DFT results

| Formula | Case | Method | Remark | Result |
|---|---|---|---|---|
| aqueous cleavage of the Si-O bond of SiF2-O in the ring SiF2O(SiH2O)4 (a cluster model of SiO2) by HF | associative attack at 1 molar etchant, with 3 more water molecules included explicitly | PBE0-D3(BJ)/SMD//B3LYP-D4 | this method missed its lab check; the change with temperature is unreliable | common logarithm of the transition-state theory (TST) rate per bond per second in 1 molar etchant at 80 °C 4.1 |
| water-induced Hf–N bond breaking at an oxidized hafnium nitride surface under aqueous conditions (cluster model: Hf(OH)$_3$-NHHf(OH)$_3$) | hydrolysis pathway, in pure water, 3 extra water molecules treated explicitly | r2SCAN-D4/SMD//B3LYP-D4 | this method missed its lab check; the change with temperature is unreliable; the metal has fewer neighbors than in many solids, so may react far more easily than its film; the metal may hold too few waters; ωB97M-V's barriers on metals are below measured ones; forms with a further bridge, which can be much lower, were left out | log₁₀(k$_{TST}$/s⁻¹) per bond (pure H₂O, 80 °C) 6.2; log₁₀(k$_{TST}$/s⁻¹) per bond (pure H₂O, 160 °C) 7.6 |
| breaking of the Ga-O bond in [Ga(OH)$_3$-OSi(OH)$_3$]⁻ (a model cluster for gallium silicate) by HCl in aqueous solution | 3 extra explicit H2O, [preassociated etchant] = 1 M, via initial coordination of the entering group to the metal | LC-ωPBE-D3(BJ)/SMD//B3LYP-D4 | this method missed its lab check; the change with temperature is unreliable; the metal has fewer neighbors than in many solids, so may react far more easily than its film; the metal may hold too few waters; ωB97M-V's barriers on metals are below measured ones; forms with a further bridge, which can be much lower, were left out | per-bond log10 TST rate (rate in s⁻¹) for 1 M preassociated etchant at T = 80 °C 6.1 |
| F⁻ attack on a Si(NH$_2$)$_3$-N(CH$_3$)SiH$_3$ cluster representing SiCN with Si–N bond rupture in aqueous medium | associative attack at 1 molar etchant, with 3 more water molecules included explicitly | PBE0-D3(BJ)/SMD//B3LYP-D4 | this method missed its lab check; the change with temperature is unreliable; ωB97M-V's Si-N barriers are far below those from measured etch rates | common logarithm of the transition-state theory (TST) rate per bond per second in 1 molar etchant at 80 °C 0.0 |
| the aqueous cleavage of the B-O bond of B(OH)2-OSi(OH)3 (a cluster model of borosilicate glass) by water | 3 further explicit waters, in pure water, associative path | r2SCAN-D4/SMD//B3LYP-D4 | this method missed its lab check; the change with temperature is unreliable | log₁₀(k$_{TST}$/s⁻¹) per bond (pure H₂O, 80 °C) 5.2; log₁₀(k$_{TST}$/s⁻¹) per bond (pure H₂O, 160 °C) 4.8 |
| aqueous cleavage of the Si-Si bond of SiH2(OH)-SiH2CH3 (a cluster model of carbon-doped silicon) by OH⁻ | associative attack at 1 molar etchant, with 3 more water molecules included explicitly | r2SCAN-D4/SMD//B3LYP-D4 | this method missed its lab check; the change with temperature is unreliable | common logarithm of the transition-state theory (TST) rate per bond per second in 1 molar etchant at 80 °C 2.7 |
| aqueous-phase hydrolysis of the Si-N linkage by water in the Si(CH$_3$)(NH$_2$)$_2$-NHSiH$_3$ cluster representing SiCN | +3 explicit H2O, pure H2O, associative | ωB97M-V/C-PCM//B3LYP-D4 | this method missed its lab check; the change with temperature is unreliable; ωB97M-V's Si-N barriers are far below those from measured etch rates | log₁₀(k$_{TST}$/s⁻¹) per bond (pure H₂O, 80 °C) -0.6; log₁₀(k$_{TST}$/s⁻¹) per bond (pure H₂O, 160 °C) 0.3 |
| reaction of H$_3$O⁺(aq) with the SiO$_2$ model cluster Si(OH)$_2$F-OSiH$_3$ that hydrolyzes the Si–O bond | no further explicit waters, etchant at 1 mol/L, associative path | DLPNO-CCSD(T)/CBS//B3LYP-D4 plus ωB97M-V/SMD solvation | this method missed its lab check; the change with temperature is unreliable; with so few waters the separated reactants lie too high, so the etchant seems too reactive | common logarithm of the transition-state theory (TST) rate per bond per second in 1 molar etchant at 80 °C -1.1; common logarithm of the transition-state theory (TST) rate per bond per second in 1 molar etchant at 160 °C 0.4 |
| aqueous-phase attack of the NH$_2$O⁻ ion that cleaves the Si–N bond of Si(NH$_2$)$_3$-NH$_2$ (a cluster representing silicon nitride) | associative attack at 1 molar etchant, with 3 more water molecules included explicitly | r2SCAN-D4/SMD//B3LYP-D4 | this method missed its lab check; the change with temperature is unreliable; ωB97M-V's Si-N barriers are far below those from measured etch rates | common logarithm of the transition-state theory (TST) rate per bond per second in 1 molar etchant at 80 °C 3.9 |
| aqueous cleavage of the Sn-O bond of Sn(OH)3-OIn(OH)2(H2O) (a cluster model of an oxide of In, Ga, Zn or Sn, such as IGZO or ITO) by HF with H3O⁺ | 3 extra explicit H2O, [preassociated etchant] = 1 M, via initial coordination of the entering group to the metal | r2SCAN-D4/SMD//B3LYP-D4 | this method missed its lab check; the change with temperature is unreliable; the metal has fewer neighbors than in many solids, so may react far more easily than its film; the metal may hold too few waters; ωB97M-V's barriers on metals are below measured ones; forms with a further bridge, which can be much lower, were left out | per-bond log10 TST rate (rate in s⁻¹) for 1 M preassociated etchant at T = 80 °C 4.3 |
| acid hydrolysis of the Ge–N bond by aqueous H$_3$O⁺ in the Ge(OH)$_3$-NHGe(OH)$_3$ cluster model of an oxidized germanium nitride surface | associative attack at 1 molar etchant, with 3 more water molecules included explicitly | r2SCAN-D4/SMD//B3LYP-D4 | this method missed its lab check; the change with temperature is unreliable; a lower path may exist | common logarithm of the transition-state theory (TST) rate per bond per second in 1 molar etchant at 80 °C 6.9; common logarithm of the transition-state theory (TST) rate per bond per second in 1 molar etchant at 160 °C 5.7 |
| HCl attack on a Si(OSiH$_3$)$_2$F-OSiH$_3$ cluster representing SiO$_2$ with Si–O bond rupture in aqueous medium | 3 more waters included explicitly, 1 mol dm⁻³ etchant with its components already associated, proceeds associatively | LC-ωPBE-D3(BJ)/SMD//B3LYP-D4 | this method missed its lab check; the change with temperature is unreliable | per-bond log10 TST rate (rate in s⁻¹) for 1 M preassociated etchant at T = 80 °C -1.6 |
| oxidative attack by peroxyacetic acid on the Si–H bond of Si(OH)$_2$F-H in aqueous medium | 3 more waters included explicitly, 1 mol dm⁻³ etchant, oxidation proceeds stepwise | PBE0-D3(BJ)/SMD//B3LYP-D4 | this method missed its lab check; the change with temperature is unreliable | common logarithm of the transition-state theory (TST) rate per bond per second in 1 molar etchant at 80 °C 0.7 |
| aqueous cleavage of the Hf-O bond of Hf(OH)3-OZr(OH)3 (a cluster model of doped or mixed HfO2) by H3PO4 | 3 added explicit waters, c(etchant) = 1 mol/L, via initial addition of the new group to the metal | r2SCAN-D4/SMD//B3LYP-D4 | this method missed its lab check; the change with temperature is unreliable; rough, as its top isn't a saddle; B3LYP-D4 and ωB97M-V disagree, so the saddle may be misplaced; the metal has fewer neighbors than in many solids, so may react far more easily than its film; the metal may hold too few waters; ωB97M-V's barriers on metals are below measured ones; forms with a further bridge, which can be much lower, were left out | common logarithm of the transition-state theory (TST) rate per bond per second in 1 molar etchant at 80 °C 0.8; common logarithm of the transition-state theory (TST) rate per bond per second in 1 molar etchant at 160 °C 2.8 |
| Si–O bond cleavage by aqueous F⁻ in the low-k organosilicate cluster model Si(OSiH$_3$)$_2$(CH$_3$)-OSiH$_3$ | associative attack at 1 molar etchant, with 3 more water molecules included explicitly | PBE0-D3(BJ)/SMD//B3LYP-D4 | this method missed its lab check; the change with temperature is unreliable | common logarithm of the transition-state theory (TST) rate per bond per second in 1 molar etchant at 80 °C -1.7 |
| aqueous cleavage of the Si-H bond of Si(SiH3)3-H (a cluster model of silicon) by HF with acetic acid | 1 M pre-complexed etchant, +3 explicit H2O, direct reaction, no adduct formed | r2SCAN-D4/SMD//B3LYP-D4 | this method missed its lab check; the change with temperature is unreliable | per-bond log10 TST rate (rate in s⁻¹) for 1 M preassociated etchant at T = 80 °C -0.6 |